DFT results

Q: What does r2SCAN+rVV10 with HSE06 band edges give for R-3m B6As(10-11) on I-42m NiSi3P4(102)?
A: The band offset VBM(B₆As) − VBM(NiSi₃P₄) is -1.16 eV and the band offset CBM(B₆As) − CBM(NiSi₃P₄) is 1.31 eV.

Task: estimate the r2SCAN result for Te in place of Ge at the interface of NiGe(001) on Ge(001) (1.03×10¹⁴ per cm²) (remark: the contact is strongly strained; an idealized interface; this method failed its lab check).
Answer: site energy w.r.t. the main interface site (substitutional, bulk-like Ge) 2.45 eV, substitutional impurity energy in the seventh atomic plane of germanium, referenced to the principal interface site 2.07 eV, site energy when replacing a host atom in the third germanium atomic layer, with the main interface site taken as zero 0.80 eV, energy for Ge-site substitution in the second atomic layer of Ge with respect to the main interfacial site 0.32 eV, relative energy E_rel on a lattice site in the 1st atomic plane of Ge (main interface site taken as zero) 0.14 eV and relative energy (substituting for Ge in atomic layer 3 of NiGe, vs. main interface site) 0.00 eV

Task: estimate the r2SCAN+rVV10 result for tetragonal Si₃Ge(112) [diamond structure (110)] deposited on cubic BaF₂(110).
Answer: W_sep 0.50 J m-2, minimum interfacial distance 1.69 Å and interface dipole barrier 2.74 eV

Q: What does r2SCAN with HSE06's opening give for amorphous SiO2/largely crystalline HfO2 with an oxide layer of 75% W and 25% Na (remark: a learned potential made the glass)?
A: The calculated electronic band gap of the slab model is 3.732 eV.

Task: estimate the a dielectric-dependent hybrid with spin–orbit coupling result for a LaScO₃/Sr₀.₅Pb₀.₅Sn₀.₇₅Ge₀.₂₅O₃ heterostructure, pseudomorphic on PbHf₀.₂₅Sn₀.₇₅O₃(001) (remark: this method failed a lab check: barrier for electrons).
Answer: band offset CBM(Sr₀.₅Pb₀.₅Sn₀.₇₅Ge₀.₂₅O₃) − CBM(LaScO₃) -2.910 eV

Task: estimate the r2SCAN with HSE06 band edges result for a largely disordered Al₃Sr gate on a-Al₂O₃, with 4.5 interfacial O atoms per nm² (remark: a learned potential made the glass; doubtful).
Answer: p-type barrier height 5.275 eV

Task: estimate the r2SCAN+rVV10 result for tetragonal LaOF(001) deposited on fcc Au(100) (remark: this method missed its lab check).
Answer: total (electronic + ionic) out-of-plane dielectric constant of the film 10.7

Task: estimate the r2SCAN result for a Hf₂Cu/Ge(110) Schottky junction.
Answer: interfacial energy γ -0.34 J m-2